Compound; Case; Functional; Remark; Resonant phonon-scattering frequency [THz]
w-AlN; Bi on Al's site, charge +2; HSE06 (partly with r²SCAN force constants) + T-matrix; "not checked against measurements; the defect's scattering is probably a little low; a weak resonance can come from the cell's size; from a small supercell, whose images affect the defect strongly"; 3.1
4H-SiC; sulfur atom occupying a carbon lattice site (S(C)), 4H polytype, hexagonal (h) C site, charge +2; r²SCAN + T-matrix; "not checked against measurements; the defect's scattering is probably a little low; a weak resonance can come from the cell's size"; 7.4
diamond (C); substitutional potassium impurity (K(C)), charge +1, 2 unpaired electrons; HSE06 (partly with r²SCAN force constants) + T-matrix; "not checked against measurements; leaves out scattering by the defect's spin or reorientation; from a small supercell, whose images affect the defect strongly; rough, as it relaxed to another structure than r2SCAN's; that move may be an artifact of one k-point"; 6.4
GaN; boron interstitial (B(i)), charge +3; PBEsol (partly with r²SCAN force constants) + T-matrix; "not checked against measurements; the defect's scattering is probably a little low; a weak resonance can come from the cell's size; from a small supercell, whose images affect the defect strongly; rough, as an atom is too loosely held to be harmonic; the force constants are rough"; 1.3